Calculated properties

Task: estimate the DD-PBE0 on HSE06 geometries result for Cl on O's site next to interstitial F in monoclinic ZrO2 (space group P21/c) (charge -1, spin 1/2, on the O site with 3 Zr at a mean 2.09 Å, about C1 symmetry, nucleus: Zr with 6 O at 2.12 to 2.30 Å and 1 Cl at 2.48 Å, with the most spin) (remark: hardly checked against measurements for such a metal; the orbital term is left out, and may be large; the isotropic part lacks core polarization).
Answer: axial hyperfine parameter b of ⁹¹Zr (defined by A∥ = a + 2b) 11.3 MHz

Task: estimate the DD-PBE0 on HSE06 geometries result for Mg on Hf's site next to Ta on Hf's site in HfZrO4 (space group Pc) (polar orthorhombic phase, Hf and Zr in alternate (001) planes, charge -2, spin 1/2, about C1 symmetry, nucleus: Zr with 7 O at 2.04 to 2.27 Å, 3.41 Å from the atom with the most spin) (remark: hardly checked against measurements for such a metal; the isotropic part lacks core polarization).
Answer: axial hyperfine parameter b of ⁹¹Zr (defined by A∥ = a + 2b) -0.58 MHz